Simulation summary

[PET-OMat-S (machine-learned potential)] Ba₂SnBi₂ [#71]: energy of formation = -0.70 eV/atom
[GGA-PBEsol] VNi₆Ge₆ [#191]: energy of formation = -0.32 eV/atom
[GGA-PBEsol] AgTlO₂ [#166]: energy of formation = -0.48 eV/atom
[PET-OMat-S (machine-learned potential)] YPd₂Sn₂ [#129]: energy of formation = -0.71 eV/atom
[mBEEF] PbSn₅Se₂S₄ [#5]: energy of formation = -0.36 eV/atom
[MACE-MPA-0 (machine-learned potential)] TiSn₂TaS₈ [#10], freestanding sheet, 1-layer (remark: doubtful: it includes the strain energy of another functional's geometry): energy of formation = -0.73 eV/atom
[r2SCAN meta-GGA] La2NSeF [C2/m]: energy of formation = -2.71 eV/atom
[GGA-PBEsol] Sc₃Ir₂Zn [#123]: energy of formation = -0.82 eV/atom